| Formula | Space group | Case | Theory | Remark | Result |
|---|---|---|---|---|---|
| baddeleyite-type HfO2 | - | B atom occupying a Hf lattice site, charge -1, B relaxed off the site, like an interstitial beside a vacancy | hybrid DFT (HSE06) | - | B–O distance (6th to 7th nearest O among the neighbors of B and of its initial site) 3.29 angstrom; B–O stretching force constant for the 6th to 7th nearest O among the neighbors of B and of its initial site -0.7 eV/Å² |
| Cl substituting for Si at the (211) twin boundary in C11b WSi2 | - | one solute atom per 0.85 nm² | DFT (r2SCAN) | not checked against measurements | solute-induced change in the work of separation per solute atom in the Rice-Wang model, solute staying where cleavage leaves it (negative = embrittling) -2.72 eV; areal change in separation energy caused by the solute, with no solute rearrangement to other sites on the fracture surface -0.51 J/m2; surface binding energy of the solute with respect to a substitutional site in bulk WSi2, solute left in place on cleavage, negative for binding -4.65 eV |
| face-centred cubic rhodium (111) with a thin melt-quenched TiN cap layer | - | layer of 44 atoms per nm², mean of 2 samples, 100 Å² surface cell | PBEsol + Boltzmann transport | the same calculation in r2SCAN missed its lab check; a learned potential made the layer; so thin a layer can crystallize, which makes the result depend on the cell | 1 - p (0 for a specular surface) 0.822; (ρ_film − ρ_0)·t/2 for a thick film with two identical surfaces 4.29 μΩ cm nm |
| second transition state in the aqueous oxidation of the Si-Si bond of Si(SiH3)2(OH)-SiH3 (a cluster model of silicon) by ClO⁻ | - | 3 further explicit waters, etchant at 1 mol/L, multistep oxidation; at this point: Si-O forms, Si-Si breaks and O-Cl breaks | B3LYP-D4/C-PCM | - | interatomic distance r(Si-Si) for the bond to the departing group 2.388 angstrom; imaginary frequency magnitude 291 cm-1; interatomic distance r(Si-O) for the developing bond 2.834 angstrom; angle between the forming bond and the leaving-group bond 40 ° |
| ZrC(211) surface | Fm-3m, no. 225 | 15.4 Å slab, relaxed in the 1×1 cell, a cut that shares one atomic plane's atoms between the two sides, with C outermost on one side and Zr on the other | DFT (r2SCAN) | may depend on the slab's thickness; a molecule has left the face, so the crystal has begun to decompose; r2SCAN probably overstates the clean faces' magnetism | work function Φ (on the side cut with C outermost) 4.17 eV; work function Φ (on the side cut with Zr outermost) 3.12 eV |
| cleavage of the SeCl–H bond in gas-phase SeHCl | - | - | r²SCAN-D4//ωB97X-D3(BJ) | not checked against measurements | BDE(0 K) 2.94 eV |
| clean Ru(0001) | - | reaction RuO4 → RuO3* + O* at a full inhibitor layer of butanal (bound by butanal → C4H7O* + ½ H2; 3.8 per nm²), less one molecule per cell,, 1.57 nm² cell | optB88-vdW//r²SCAN+rVV10 | not checked against measurements; the inhibitors move aside, over an unknown barrier | reaction energy with the products still adsorbed, referenced to the separated reactants -4.00 eV |
| gaseous GaMe(OAc) | - | name: (acetato)(methyl)gallium | binary-encounter-Bethe (BEB) theory on Hartree-Fock orbitals with an ωB97M-V threshold | not checked against measurements | total electron-impact ionization cross section Q_ion(8 eV) 0.0571 Å²; total electron-impact ionization cross section Q_ion(10 eV) 0.348 Å²; total electron-impact ionization cross section Q_ion(12 eV) 0.645 Å²; total electron-impact ionization cross section Q_ion(15 eV) 1.40 Å²; total electron-impact ionization cross section Q_ion(20 eV) 3.79 Å²; total electron-impact ionization cross section Q_ion(30 eV) 7.68 Å² |
| substitutional Mo on the Rh site at the Σ3 (112)[1-10] symmetric tilt grain boundary of CsCl-type RhAl | - | substituting for Rh 1.4 Å from the boundary plane, one solute atom per 0.87 nm² | DFT (r2SCAN) | not checked against measurements | solute segregation energy, referenced to a substitutional site in bulk RhAl (negative values favour segregation) 0.19 eV |
| C substituting for Si at the (110) twin boundary in MnP-type NiSi | - | substituting for Si 3.3 Å from the boundary plane, one solute atom per 0.68 nm² | DFT (r2SCAN) | not checked against measurements | solute segregation energy, referenced to a substitutional site in bulk NiSi (negative values favour segregation) 0.06 eV |
| O_i point defect near the interface of a-HfO2 on a-InGaZn4O7 | - | 3.3 Å into the amorphous InGaZn4O7 from interface 1, bonded to 1 O + 2 Zn at charge 0, bonded to 1 Hf + 3 Zn at charge -2 | hybrid DFT (HSE06) | one site in one model; includes a wider rearrangement of the stack; the defect moves or rebonds away from this site; not converged with the cell's size; its depth differs with its charge; this method missed its lab check | (0/-2) charge transition level above the VBM of amorphous InGaZn4O7 1.47 eV; (0/-2) charge transition level below the CBM of amorphous InGaZn4O7 1.00 eV; (0/-2) charge transition level above the VBM of amorphous HfO2 1.17 eV; (0/-2) charge transition level below the CBM of amorphous HfO2 4.39 eV |
| surface reaction Co(CO)(NO)_ads → Co(NO)_ads + CO_ads at the Co/Si-terminated (110) surface of CoSi2 | - | - | RPBE//rev-vdW-DF2 | the surface itself rearranges; the saddle is mainly another motion than the bond's breaking | reaction barrier measured from the adsorbed reactant 0.21 eV |
| reaction TiCpCl* → Ti(Cp)* + Cl* on Al-terminated Al3Ti(110) | - | - | optB88-vdW//rev-vdW-DF2 | the same calculation in rev-vdW-DF2 missed its lab check | reaction barrier measured from the adsorbed reactant 0.36 eV |
| RuO⁻ formation by electron attachment to gas-phase RuOCl with loss of a neutral chlorine atom | - | - | B2GP-PLYP-D3(BJ)//ωB97X-D3(BJ) | not checked against measurements; a ground state's spin is unsure; spin-contaminated | thermochemical reaction threshold ΔE(0 K) 2.41 eV |
| gas-phase dissociative ionization e⁻ + Rh(C5Me5)(cod) → Rh(cod)⁺ + C5Me5 + 2 e⁻ | - | cod: 1,5-cyclooctadiene | B2GP-PLYP-D3(BJ)//ωB97X-D3(BJ) | not checked against measurements | thermochemical reaction threshold ΔE(0 K) 10.40 eV |
| the aqueous cleavage of the Ge-Si bond of GeH(SiH3)2-SiH3 (a cluster model of SiGe) by water | - | 3 further explicit waters, in pure water, direct path with no adduct | ωB97M-V/C-PCM//B3LYP-D4 | this method missed its lab check | ΔG_RC relative to isolated reactants (T = 25 °C) 27.5 kJ mol⁻¹; Gibbs free energy of the transition state (Ge–O formation, Ge–Si cleavage, 4 H transfers) relative to the separated reactants at 25 °C 215.4 kJ mol⁻¹; ΔG of the product complex vs. separated reactants (25 °C) 42.2 kJ mol⁻¹ |
| TiFe | Pm-3m, no. 221 | - | PBEsol + Boltzmann transport with electron-phonon scattering | the same calculation in r2SCAN missed its lab check | ρ_ph(295 K) 7.15 uOhm cm; electron mean free path at 295 K, ρλ/ρ_ph 27.1 nm |
| clean (110) surface of RuAl | - | surface Ru atom (bonded to 6 Al and 4 Ru, and to O of the adsorbate; level with the adsorbate-free surface's top heavy atom) beside intact adsorbed HCOOH, coverage 1.00 per nm² | r²SCAN ΔSCF on r²SCAN+rVV10 geometries | its lab check passed, but had no case like this; its calibration, in a metal, may not carry over; at best metastable, as a reacted form is lower | Ru 3d5/2 core-level binding energy relative to E_F (calibrated against one experimental peak) 278.66 eV |
| clean Si(100)-p(2×2) surface with asymmetric dimers | - | surface Si atom (bonded to 4 Si, and to Hf of the adsorbate; 1.6 Å below the adsorbate-free surface's top heavy atom) beside reacted HfCl4 (split into Cl2Hf (on Si) and 2 × Cl (on Si)), coverage 0.85 per nm² | PBEsol ΔSCF on r²SCAN+rVV10 geometries | its lab check passed, but had no case like this; other products may be lower | Si 2p3/2 XPS peak position on a binding-energy scale zeroed at the adsorbate-free surface's vacuum level and calibrated with one measured line 104.35 eV; XPS chemical shift of Si 2p3/2 from the substrate component 0.01 eV |
| the gas-phase dissociation FeF2(CO)4⁺ → FeF2(CO)3⁺ + CO | - | - | ωB97M-V//ωB97X-D3(BJ) | not checked against measurements; a ground state's spin is unsure | E_diss at 0 K 0.35 eV |
| cleavage of the MoHCl3–H bond in gas-phase MoH2Cl3 | - | - | CCSD(T)//ωB97X-D3(BJ) | not checked against measurements | BDE(0 K) 1.92 eV |
| Al(CH3)3Br(a) + MoO2Br(a) → Al(CH3)2Br(a) + MoO2(CH3)Br(a) on a Mo(111) surface | - | - | r²SCAN+rVV10//rev-vdW-DF2 | the same calculation in rev-vdW-DF2 missed its lab check; close to its periodic image, so may depend on the cell's size; only an estimate, as no saddle converged; further bonds break past the saddle | energy barrier measured from the isolated adsorbed reactants 0.03 eV |
| O-doped Rh(100) (one substitutional dopant, site 3.7 Å below the surface) | - | O relaxes off the site | r²SCAN+rVV10 on rescaled rev-vdW-DF2 geometries | the same calculation in rev-vdW-DF2 missed its lab check on pure metals | substitution energy of O for Rh (O referenced to gas-phase H2O minus H2, Rh to solid Rh) 3.78 eV |
| neutral F atom interacting with a neutral La atom in vacuum | - | lowest electronic state found, head-on collision, by centre-of-mass energy | scalar-relativistic CCSD(T) | not checked against measurements; the basis may hold a barely bound electron too tightly | internuclear separation at closest approach for E = 3000 eV 0.3271 angstrom |
| a-GeS2 | - | reaction Ge-S + H2O → Ge-OH + H-S of one molecule with one Ge-S bond, at one 2.22 Å bond picked as typical, with the attacked Ge bonded to 4 S, and the leaving S to 2 Ge at an angle of 100° to the bond | PBE0-D3(BJ) on r²SCAN+rVV10 geometries | barely checked against measurements; a learned potential made the glass; probably about 0.2 eV too low, to judge by coupled cluster on molecules; a higher saddle may lie on the way | transition-state energy relative to the gas-phase molecule and pristine glass 0.80 eV; E_a (from the molecule's lowest state next to the bond) 1.08 eV |
| the gas-phase dissociative ionization e⁻ + RuO2Br2 → RuO2Br + Br⁺ + 2 e⁻ | - | - | r²SCAN-D4//ωB97X-D3(BJ) | not checked against measurements | thermochemical reaction threshold ΔE(0 K) 13.95 eV |
| gaseous InH(NEt2) | - | name: (diethylamido)hydridoindium | ωB97X-D3(BJ) | - | net atomic charge of indium in the Hirshfeld scheme 0.34 e; Hirshfeld net atomic charge of the lone H substituent at the central In -0.14 e; NEt2 ligand charge (Hirshfeld) -0.20 e; net Hirshfeld spin population at the In site 0.72; Hirshfeld spin population on the terminal H atom bonded to the central In 0.16; Hirshfeld spin population on the NEt2 ligand 0.12 |
| reaction Co(NH2)2(g) + e⁻ → Co(NH2)⁺(g) + NH2(g) + 2e⁻ | - | - | r²SCAN-D4//ωB97X-D3(BJ) | not checked against measurements | thermochemical reaction threshold ΔE(0 K) 10.71 eV |
| B2 adspecies on the Si-terminated (011) surface of PtSi (cell axes b < a < c) | - | - | rev-vdW-DF2 | this method missed its lab check | formation energy relative to BH3(g) and H2(g) 0.04 eV |
| diamond (C) | - | As-vacancy complex, charge +1, spin 1, about D3d symmetry, nucleus: C with 4 C at 1.54 to 1.56 Å, 2.46 Å from the atom with the most spin, mean of 6 alike | r²SCAN on HSE06 geometries | - | spin density integrated over the atom's Voronoi cell 0.017 electrons |
| hydrolysis of the Si–N bond in the silicon nitride cluster model Si(NH2)2F-NHSiH3 by water in aqueous solution | - | 6 further explicit waters, in pure water, associative path | ωB97M-V/SMD//B3LYP-D4 | this method missed its lab check; in ωB97M-V/SMD it lies below a neighboring minimum, so is no barrier from that side | Gibbs free energy change from the isolated reactants to the second transition state (hydrogen transfer) at 25 °C 57.2 kJ mol⁻¹; Gibbs free energy of TS3 (2 H transfers) relative to the separated reactants at 25 °C 55.5 kJ mol⁻¹; Gibbs energy change from the isolated reactants to the fifth transition state (H transfer) at 25 °C 16.3 kJ mol⁻¹ |
| ZrO2 (polar orthorhombic Pca2₁) doped with Al on 6.25% of the cation sublattice and charge-balanced by vacancies on 1.56% of O sites | - | clamped to the polar phase's (111) plane at 0% biaxial strain, in its own lowest orientation, one quasi-random Zr30Al2O63 cell | DFT-PBEsol | not checked against measurements | min(a_pc, b_pc, c_pc) 5.034 angstrom; intermediate pseudocubic lattice constant 5.047 angstrom; longest cell edge in the pseudocubic setting 5.246 angstrom |